Calculated properties

| Formula | Case | Theory | Remark | Result |
|---|---|---|---|---|
| clean W(110) | reaction [C5H4N]* + HfCp2Me2 → Me* + [C5H4N]Hf(C5H5)2Me* (HfCp2Me2 = bis(cyclopentadienyl)dimethylhafnium) at a full inhibitor layer of pyridine (bound by pyridine → C5H4N* + ½ H2; 4.7 per nm²), 1.48 nm² supercell, gas pressure 10 Pa | transition-state theory on rev-vdW-DF2//r2SCAN+rVV10 | not checked against measurements; a higher saddle may lie on the way; from a constrained structure, not a true saddle; the product can fall back, so it assumes a further step that takes 1 s; with estimated vibrations | log10 of the net turnover frequency in s⁻¹ at 150 °C, neglecting competing reactions -33.8; log10 of the net turnover frequency in s⁻¹ at 250 °C, neglecting competing reactions -30.5; log10 of the net turnover frequency in s⁻¹ at 350 °C, neglecting competing reactions -28.2 |
| amorphous InGaZnO4 generated with a cooling rate of 270 K/ps | Zn atom (bonded to 4 O; 2.93 Å from the defect) at interstitial H (charge -1; as H on metal; nearest metals Zn at 1.7 Å, In at 1.8 Å, Zn at 2.9 Å, Ga at 3.2 Å and In at 3.4 Å) | r²SCAN | not checked against measurements; a learned potential made the glass; usually not the lowest form at this charge; includes a lasting rearrangement of the glass; without the cell's charged background, about 0.2 eV higher per unit of positive charge; with the core hole its sign may differ | Zn 1s BE shift (initial state only) vs. mean Zn BE of the defect-free film 0.41 eV; initial-state ΔBE(Zn 1s) vs. the same atom without the defect 0.06 eV |